{"compound": "Zr₃TiP₂Se₄", "space_group": "#6", "method": "r²SCAN+rVV10", "remark": "doubtful", "density of states within about 0.2 eV of the Fermi level [states/eV per atom]": 0.384}
{"compound": "MgIn₈", "space_group": "#139", "method": "HSE12s", "remark": "doubtful", "density of states within about 0.2 eV of the Fermi level [states/eV per atom]": 0.362}
{"compound": "Mg₅Si", "space_group": "#189", "method": "WC", "remark": "doubtful", "density of states within about 0.2 eV of the Fermi level [states/eV per atom]": 0.394}
{"compound": "HfSeH₂", "space_group": "#31", "system": "uniaxial strain ε = -1% along [100]", "method": "PBEsol", "density of states within about 0.2 eV of the Fermi level [states/eV per atom]": 0.010, "energy relative to the unstrained cell [meV/atom]": 0.804, "uniaxial stress, positive in tension [GPa]": -2.244}
{"compound": "TiTa₂Nb₅", "space_group": "#139", "method": "PBEsol", "density of states within about 0.2 eV of the Fermi level [states/eV per atom]": 1.547, "shear modulus (Hill average) [GPa]": 46.84, "Young's modulus (Hill average) [GPa]": 129.4, "elastic constant C11 [GPa]": 255.8, "elastic constant C12 [GPa]": 144.7, "elastic constant C13 [GPa]": 143.2}
{"compound": "gray antimony (Sb)", "system": "[1-100], [0001] shear strain component = +2.25%", "method": "r²SCAN+D3(BJ)", "density of states within about 0.2 eV of the Fermi level [states/eV per atom]": 0.054}
{"compound": "Ti₂TaPd₃Ge₃", "space_group": "#38", "method": "BEEF-vdW", "density of states within about 0.2 eV of the Fermi level [states/eV per atom]": 0.580}
{"compound": "Hf₂TiN₂", "space_group": "#166", "system": "lattice parameters set to Hf₂ZrN₂ values", "method": "HSE06", "density of states within about 0.2 eV of the Fermi level [states/eV per atom]": 0.313}
{"compound": "LiTeF₆", "space_group": "#225", "method": "HSE06", "density of states within about 0.2 eV of the Fermi level [states/eV per atom]": 0.381}
{"compound": "Ni₂B", "space_group": "#140", "system": "uniaxial strain ε = -1.2% along [001]", "method": "r2SCAN", "density of states within about 0.2 eV of the Fermi level [states/eV per atom]": 0.592, "energy relative to the unstrained cell [meV/atom]": 1.190, "uniaxial stress, positive in tension [GPa]": -3.694}
{"compound": "alpha-AuTi₃", "method": "PBEsol", "density of states within about 0.2 eV of the Fermi level [states/eV per atom]": 1.574, "mean Fermi velocity [10⁵ m/s]": 1.912}
{"compound": "Ti₃MoSi₂", "space_group": "#123", "method": "HSE06", "density of states within about 0.2 eV of the Fermi level [states/eV per atom]": 0.352}
{"compound": "WRu₂Ni", "space_group": "#123", "system": "lattice parameters set to NbRu₂Ni values", "method": "r²SCAN+rVV10", "density of states within about 0.2 eV of the Fermi level [states/eV per atom]": 0.549, "mean Fermi velocity [10⁵ m/s]": 4.827, "largest spin moment on one atom [μB]": 0.000}
{"compound": "Sr₂AuGa₃", "space_group": "#187", "method": "PBEsol", "density of states within about 0.2 eV of the Fermi level [states/eV per atom]": 0.607, "Drude plasma energy (mean over directions) [eV]": 4.559, "Drude plasma energy (in the basal plane) [eV]": 4.505, "Drude plasma energy (along c) [eV]": 4.666, "resistivity times mean free path, ρλ (mean over directions) [10⁻¹⁶ Ω m²]": 14.65, "resistivity times mean free path, ρλ (in the basal plane) [10⁻¹⁶ Ω m²]": 15.32}
{"compound": "MoAs₂", "space_group": "#12", "system": "[001], [010] shear strain component = +4.5%", "method": "PBEsol", "density of states within about 0.2 eV of the Fermi level [states/eV per atom]": 0.337, "energy relative to the unstrained cell [meV/atom]": 7.945, "shear stress [GPa]": 3.429}
{"compound": "VMo₅", "space_group": "#65", "method": "HSE06", "density of states within about 0.2 eV of the Fermi level [states/eV per atom]": 0.429}
{"compound": "NbW₃", "space_group": "#71", "system": "pressure: 8 GPa", "method": "r²SCAN+SOC", "density of states within about 0.2 eV of the Fermi level [states/eV per atom]": 0.362, "mean Fermi velocity [10⁵ m/s]": 7.788}
{"compound": "YMo2Al4", "space_group": "I4/mmm", "method": "HSE12s", "density of states within about 0.2 eV of the Fermi level [states/eV per atom]": 0.350}
{"compound": "NbO", "space_group": "P-6m2", "method": "r2SCAN", "density of states within about 0.2 eV of the Fermi level [states/eV per atom]": 0.479, "mean Fermi velocity [10⁵ m/s]": 6.512}
{"compound": "RuMnTe4", "space_group": "P2/m", "method": "N12", "density of states within about 0.2 eV of the Fermi level [states/eV per atom]": 0.672, "spin polarisation near the Fermi level [%]": -11.81, "largest spin moment on one atom [μB]": 2.924}
{"compound": "TaCoIr₂", "space_group": "#119", "method": "optB88-vdW", "density of states within about 0.2 eV of the Fermi level [states/eV per atom]": 0.946, "mean Fermi velocity [10⁵ m/s]": 2.709}
{"compound": "V3Mo5", "space_group": "Im-3m", "method": "r²SCAN+SOC", "density of states within about 0.2 eV of the Fermi level [states/eV per atom]": 0.519}
{"compound": "Zr4Nb3", "space_group": "I4/mmm", "method": "PBEsol", "density of states within about 0.2 eV of the Fermi level [states/eV per atom]": 1.827}
{"compound": "LaCuPdAu", "space_group": "#47", "method": "PBEsol", "density of states within about 0.2 eV of the Fermi level [states/eV per atom]": 0.616, "mean Fermi velocity [10⁵ m/s]": 4.101, "Drude plasma energy (mean over directions) [eV]": 4.799, "resistivity times mean free path, ρλ (mean over directions) [10⁻¹⁶ Ω m²]": 13.23}
{"compound": "TiMo2", "space_group": "Cmmm", "method": "WC", "density of states within about 0.2 eV of the Fermi level [states/eV per atom]": 1.118}
{"compound": "HfMoB2", "space_group": "Amm2", "method": "HSE06", "density of states within about 0.2 eV of the Fermi level [states/eV per atom]": 0.091}
{"compound": "WAs", "space_group": "#129", "method": "r²SCAN-L", "density of states within about 0.2 eV of the Fermi level [states/eV per atom]": 0.501, "mean Fermi velocity [10⁵ m/s]": 5.757}
{"compound": "TaRh₂B₄", "space_group": "#71", "system": "uniaxial [001] strain of +1.5%, laterally clamped", "method": "PBEsol", "density of states within about 0.2 eV of the Fermi level [states/eV per atom]": 0.223, "energy relative to the unstrained cell [meV/atom]": 3.679, "uniaxial stress, positive in tension [GPa]": 8.263}
{"compound": "Lu₂SnSe", "space_group": "#166", "method": "HSE06", "density of states within about 0.2 eV of the Fermi level [states/eV per atom]": 0.306, "mean Fermi velocity [10⁵ m/s]": 5.675}
{"compound": "Ba₂PtAu", "space_group": "#38", "method": "PBEsol", "density of states within about 0.2 eV of the Fermi level [states/eV per atom]": 0.543, "mean Fermi velocity [10⁵ m/s]": 5.255}
{"compound": "BaRhCu₂", "space_group": "#166", "method": "BEEF-vdW", "density of states within about 0.2 eV of the Fermi level [states/eV per atom]": 0.509, "mean Fermi velocity [10⁵ m/s]": 4.781}
{"compound": "PdAgZn₂", "space_group": "#225", "method": "revTPSS", "density of states within about 0.2 eV of the Fermi level [states/eV per atom]": 0.304, "mean Fermi velocity [10⁵ m/s]": 11.52}